Simulation summary

We ran DFT-LDA on the (10-10) surface plane of Zr3CN2 (P-3m1) (5.6 Å slab) and found that its electron work function is 3.91 eV.
When MgZnO2 (Cmmm) is calculated with PW91, the energy relative to the composition-weighted average of ZnO and MgO in their P42/mnm forms is -5.186 meV/atom.
We ran DFT-LDA on a neutral Zn monovacancy in MgZnF4 (Cmmm) (24-atom supercell at -2% (001) epitaxial strain ({001} in tetragonal indexing), pure-element chemical potentials) and found that its formation energy E_f is 9.43 eV.
When Li substituting for Pd (next to 2 Pd, 8 Si and 4 Ti) in TiMoPd2Si4 (P4/mmm) (1 in 8) is calculated with GGA-PBEsol, the electronic DOS in a window of about ±0.4 eV centered on the Fermi energy is 0.449 states/eV per atom.
When P at the Si position (site 6 of 8) in GeSi4 (Cm) (1/24 substitution) is calculated with DFT-LDA (remark: doubtful: it includes the strain energy of another functional's geometry), the ΔE_sub is 0.22 eV.
When substitutional P in carbon (R-3m) (biaxial ε∥ = +0.5% on (111), 3.12% P) is calculated with r²SCAN, the calculated largest eigenvalue gap in the neighborhood of the Fermi level is 3.859 eV and the calculated HOMO-LUMO gap is 0.000 eV. As measured, undoped C (phase not stated) has a band gap of 5.5 eV (293 K, insulating carbon).
When the (100) surface of Bi2O2Te (I4/mmm) (5.9 Å film) is calculated with GGA-PBE, the calculated E_gap is 0.00 eV.
We ran r²SCAN on the (1 0 0) surface plane of rutile titania (6.9 Å slab) and found that its γ_surf is 1.07 J/m^2. Experimentally, TiO2 (rutile, P42/mnm) has a mean surface energy of 2.2 J/m² (anhydrous surface).